## B₄C (Cm, monoclinic), substitutional Al impurity at the C site (AlC), Wyckoff position 2a (0.82, 0, 0.7)
HSE06 hybrid DFT results
E(1+/0) - E_VBM: 2.20 eV
E_CBM - E(1+/0): 1.59 eV

## UPdGa (P-62m), (0001) surface, ending in Pd2Ga3 over U3Pd and, on the other side, ending in U3Pd over Pd2Ga3
r2SCAN meta-GGA results
mean E_surf: 1.58 J/m²
half the trace of the mean surface stress tensor (tensile positive): 1.6 N/m

## LaAu₂(SO₄)₄(100) (C2/m, monoclinic), terminated by 2 O over 2 O
r2SCAN meta-GGA results
E_surf: 0.33 J/m²

## K₂PbCr₂O₈(0001) (R3̄m, rhombohedral), terminated by K over 3 O, from the bulk band edges
r2SCAN meta-GGA results
ionization energy: 4.90 eV